[r2SCAN] cubic perovskite CsHgF3 (space group Pm-3m): incompressibility = 60 GPa
[HSE06 (on a learned potential's structures, which DFT didn't relax again where its forces were small, with any size correction from that potential's own relaxations, and in HSE06's lattice)] ZnVO3 (space group P-1): HSE06-calculated migration energy E_m of Cu_i along the easiest route = 0.69 eV
[r2SCAN] YPdGa (space group Pnma): atomic volume = 19.6 Å³/atom
[r2SCAN] Ti2Ni7 (space group P-31m): calculated band gap E_g = 0.00 eV
[r²SCAN+rVV10] As23Te2S24Br23(101) (space group P1): surface energy σ = 0.19 J m-2
[r2SCAN] Heusler ScPd2Sn (space group Fm-3m): E_f = -0.89 eV/atom
[HSE06] AlCrO3 (space group P6_3/mmc) (remark: the magnetic order is undecided): largest site-resolved magnetic moment = 2.53 Bohr magnetons, spontaneous magnetization = 0.00 T, energy of the lowest non-ferromagnetic order relative to the ferromagnetic state = -0.3 meV per magnetic atom
[r2SCAN] SrGa6Al6O19 (space group P6_3mc): hydrogenic donor ionization energy E_D = 44.5 meV, effective Bohr radius of a hydrogenic donor = 12.9 Å, static permittivity ε_s in the screened Coulomb potential of a point charge = 12.4
[r2SCAN] EuZrSi2O7(20-1) (space group C2) (remark: may be polar): surface energy σ = 1.17 J m-2
[r2SCAN] Ta4SiB4 (space group Immm): E_f = -0.62 eV/atom
[r²SCAN+rVV10] LiMg4GaO6 (space group Cmmm): calculated band gap E_g = 3.58 eV
[r²SCAN+U] CaPbV2O8 (space group Pnnm): G = 34 GPa, modulus of elasticity in tension = 87 GPa
[DD-RSH-CAM with spin-orbit coupling] LiBaMgInSe4 (space group I-4): calculated band gap E_g = 3.52 eV
[r2SCAN] Ti7V2PbSnC8 (space group P3m1): incompressibility = 145 GPa
[r2SCAN] Ba2Ti4O7N (space group I4/mmm): incompressibility = 155 GPa
[r2SCAN] Pt5AgSn2(112) (space group P4/mmm), slab: large: DFT-r2SCAN H2O adsorption energy = -0.36 eV, DFT-r2SCAN NH3 adsorption energy = -0.72 eV, H2O adsorption energy minus NH3 adsorption energy with the r2SCAN meta-GGA functional = 0.36 eV